First-principles data

At the r2SCAN with HSE06 band edges level, a lithium interstitial defect in anhydrite II (CaSO4) (defect formation energy minimized over growth conditions) (remark: further charges may be stable) shows a formation energy with Fermi level at valence band top (charge +1) of -3.03 eV.

According to r2SCAN+rVV10, a random alloy of Hg0.255Mg0.745S (F-43m) has a volume of 23.2 Å³/atom.

According to HSE06, a pair made of indium-site zirconium and oxygen-site carbon in bixbyite In2O3 (No. 206) (remark: C_O–Zr_In(+2) has rearranged away from the named sites) has a transition level above valence band (+2/0) of 2.49 eV and a transition level below conduction band (+2/0) of 0.11 eV.

At the r2SCAN level, the (0001) facet of Pt3In2 (No. 194) (In-terminated, with 3 Pt beneath) shows a tensile surface stress averaged over directions of 2.2 N/m.

According to r2SCAN+rVV10 with HSE06 band edges, Cl on O's site in C3H3InO6 (P63) (site 6c at 0.02 0.58 0.76, in equilibrium with the phases into which the crystal would decompose) has a formation energy with Fermi level at valence band top (charge +1) of -0.90 eV, a formation energy with Fermi level at valence band top (charge 0) of 2.84 eV and a formation energy with Fermi level at valence band top (charge -1) of 6.63 eV.

At the r2SCAN+rVV10 level, the (11-1) surface of CrPSe3S (C2/m) (ending in Se over Se, P and Cr) shows a computed gap at face of 0.64 eV.

According to r2SCAN+rVV10, NbIrTe4 (No. 31) has a shortest contact between layers of 3.82 Å.

According to r2SCAN+rVV10 with HSE06 band edges, scandium-site magnesium in CdSc2Se4 (No. 227) has a transition level above valence band (0/-1) of 0.04 eV and a transition level below conduction band (0/-1) of 1.31 eV.

At the r2SCAN level, the (101) facet of Sr-hardystonite (Sr2ZnSi2O7) (terminated by O (out of SiO3), with Sr, SiO2 (out of SiO3) and ZnO beneath, from the bulk band edges) shows an ionization energy of 5.93 eV.

According to r2SCAN, N on O's site next to a vacancy of O in rutile SnO2 (P42/mnm) (remark: at or just beyond a band edge in HSE06) has a transition level above valence band (+1/-1) of 2.05 eV.

According to r2SCAN, a dilute Mn solute in NiZnSb (F-43m) (remark: it replaces Zn; with a chemical potential of -0.22 eV for the replaced atom) has a heat of solution from its element of -0.52 eV.

According to r2SCAN, the (001) facet of BaAg2Ge2 (No. 139) (terminated by a half-occupied layer of Ba, with Ge beneath) has a tensile surface stress averaged over directions of 0.5 N/m.

At the r2SCAN with HSE06 band edges level, carbon-site niobium in 4H-SiC (No. 186) (2a site at x = 0, y = 0, z = 0.19, growth conditions giving the lowest defect formation energy) shows a formation energy with Fermi level at valence band top (charge +2) of 6.02 eV, a formation energy with Fermi level at valence band top (charge +1) of 7.55 eV, a formation energy with Fermi level at valence band top (charge 0) of 9.86 eV and a formation energy with Fermi level at valence band top (charge -1) of 12.78 eV.

At the HSE06 level, the (110) surface of K2CdPb (Cmcm) (ending in K over Pb, from the bulk band edges) shows an ionization energy of 2.26 eV.

At the r2SCAN level, a statistically disordered mixed crystal of (Ba0.25Ca0.75)2CuO3 (No. 71) shows an energy of formation of -2.31 eV/atom.

At the r2SCAN+rVV10 with HSE06 band edges level, a selenium vacancy in ordered CdTe0.25Se0.75 (No. 215) (defect formation energy minimized over growth conditions) (remark: further charges may be stable) shows a formation energy with Fermi level at valence band top (charge +2) of -0.31 eV, a formation energy with Fermi level at valence band top (charge +1) of 0.97 eV and a formation energy with Fermi level at valence band top (charge 0) of 1.49 eV.